formula	symmetry	case	functional	remark	result	experimental value
BeSnPAs	Cc, #9	neutral vacant P site (Va_P), calculated in a cell of 32 atoms	DFT-r2SCAN	-	calculated largest gap near EF 0.532 eV; calculated HOMO-LUMO gap 0.000 eV	-
Y2Ni4AuAs3	P-4m2, #115	neutral vacant Ni site (Va_Ni) (site 2 of 3), 30 atoms per supercell, pure elements as reference	r2SCAN+rVV10	-	E_f 0.60 eV	-
Cd2Zn3STe4	Cm, #8	neutral H interstitial (H_i), 40 atoms per supercell, pure elements as reference	DFT-HSE06	doubtful: it includes the strain energy of another functional's geometry	E_f 1.18 eV	-
Cd2ZnSeTe2	P3m1, #156	Se-site Sb (Sb_Se) (next to 3 Cd and 1 Zn), 1 out of 6	DFT-r2SCAN	-	lattice parameter along the a axis 4.443 angstrom; lattice constant c 21.89 angstrom; doped-site bond distance d_avg, averaged over the 4 nearest neighbours 2.706 angstrom; relative change in volume per atom 1.141 %	-
AlSiCN	P3m1, #156	(11-20) face, 6.2 Å thick	DFT-HSE06	-	ionisation energy 5.72 eV	-
Ag5Cu4	P-3m1, #164	(10-10) face, 9.6 Å thick	EAM (force field)	-	surface formation energy 0.94 J/m2	-
Sr4RuFe3O12	P4/mmm, #123	-	DFT-PBEsol	doubtful: the cells may be in different spin or electronic states, so their differences needn't come from the stated change	electronic density of states near the Fermi level (within about 0.4 eV) 0.463 states/eV per atom; near-EF spin polarization 16.06 %	-
Pt2B	P6_3/mmc, #194	Pt-site Ru (Ru_Pt), 1 out of 16	DFT (LDA)	-	electronic density of states near the Fermi level (within about 0.4 eV) 0.530 states/eV per atom	-
Ti3Co2Ga3	P31m, #157	-	AM05	-	electronic density of states near the Fermi level (within about 0.4 eV) 0.611 states/eV per atom	-
W6Ag	C2/m, #12	(110) face, 8.1 Å thick	DFT-HSE06	-	electronic density of states near the Fermi level (within about 0.2 eV) 0.564 states/eV per atom	-
HfSnS2Te2	P-3m1, #164	S-site I (I_S), 1 out of 8	DFT (LDA)	-	electronic density of states near the Fermi level (within about 0.4 eV) 0.319 states/eV per atom	-
GaBNP	-	Ga-site Zn (Zn_Ga) in a sheet, 1 out of 8	r2SCAN+D3(BJ)	-	substitution energy E_sub 1.37 eV	-
BaPt2Cu2Au	Cccm, #66	-	DFT-r2SCAN	-	V/N 18.9 A^3/atom	-
Cs2BiF6	Fm-3m, #225	(111) face, 10.7 Å thick	DFT-r2SCAN	-	surface formation energy 0.07 J/m2	-
NiCu4	I4/m, #87	(110) face, 7.9 Å thick	DFT-PBEsol	-	vacuum work function 4.57 eV	-
Rh4CuNi3Al4	Amm2, #38	-	SevenNet-l3i5 (machine-learned potential)	-	ΔEf -0.26 eV/atom	-
La2Rh2Pd	P4/mbm	(100) surface, 11.0 Å film	DFT-r2SCAN	-	average nearest-neighbour interatomic distance 2.724 angstrom; film thickness measured between the outermost atomic centers 10.58 angstrom; shortest nearest-neighbor distance 2.600 angstrom	-
VCr8	I4/mmm, #139	(100) face, 17.0 Å thick	DFT-r2SCAN	doubtful: a missing or small moment may come from starting with too little spin, or none	electronic density of states near the Fermi level (within about 0.2 eV) 0.773 states/eV per atom	-
Ta2S3	-	(110) film, about 11 Å thick, with V for the outermost Ta	DFT-HSE06	-	CBM depth below vacuum 3.31 eV	-
Ta2CrS5Se	Cm, #8	freestanding sheet, 2L	r2SCAN+D3(BJ)	-	average nearest-neighbour interatomic distance 2.420 angstrom; separation of the outermost nuclei along the surface normal 9.402 angstrom; mean interlayer d-spacing 6.189 angstrom	-
CoGe2	C2/m, #12	(100) face, 3.6 Å thick	SOGGA	-	vacuum work function 4.09 eV	-
Ir3PtNi4Si8	Pm, #6	neutral vacant Ni site (Va_Ni) (site 4 of 4), 32 atoms per supercell, pure elements as reference	mBEEF	doubtful: it includes the strain energy of another functional's geometry	E_f 2.24 eV	-
TiNi6Ge6	P6/mmm	-	DFT-PBEsol	-	calculated bandgap energy 0.00 eV	-
Mg2Zn2S3Te	Cm, #8	-	DFT-PBEsol	-	elastic Debye temperature θD 285.8 K	-
ThSe	Pm-3m, #221	(110) face, 10.2 Å thick	DFT-r2SCAN	-	electronic density of states near the Fermi level (within about 0.2 eV) 1.113 states/eV per atom	-
BaTiO3	P2_1/m, #11	Ba-site Cs (Cs_Ba), 1 out of 6	DD-r2SCANH	doubtful	calculated largest gap near EF 4.330 eV	undoped BaTiO3 (P4mm): band gap = 3.4 eV
Hf3ZrN3	R3m	-	DFT-PBEsol	doubtful: the average over energy may be far from the value at the Fermi level itself, and can even change the other way	electronic density of states near the Fermi level (within about 0.2 eV) 0.622 states/eV per atom	-
Ti5In3	Cmmm	neutral In vacancy (next to 4 In and 8 Ti), 32-atom cell	DFT-r2SCAN	-	mean outward relaxation of the nearest neighbours around the defect -0.028 angstrom; greatest distance moved by any host atom 0.088 angstrom	-
Hf5Sb3	Fmmm	neutral Hf vacancy (11-fold site), 32-atom cell, Hf-rich	DFT-r2SCAN	-	E_f 2.11 eV	-
LaSc2Ga4	Immm, #71	-	DFT-PBEsol	-	electronic density of states near the Fermi level (within about 0.2 eV) 0.664 states/eV per atom; Hill-averaged shear modulus GH 47.78 GPa; VRH-averaged elastic modulus E 118.9 GPa; Poisson's ratio νH in the Hill approximation 0.244; longitudinal wave speed cL in a polycrystal 4.971 km/s; polycrystalline transverse sound velocity 2.892 km/s	-
Se	Pm-3m, #221	-	PET-MAD-S 1.6 (machine-learned potential)	-	bulk modulus 73 GPa	Se (phase not stated): bulk modulus = 9.1 GPa (298 K, isothermal)
Ru5Pt3	Cmm2, #35	neutral vacant Pt site (Va_Pt) (site 2 of 2), calculated in a cell of 32 atoms	DFT-PBEsol	-	electronic density of states near the Fermi level (within about 0.4 eV) 1.148 states/eV per atom	-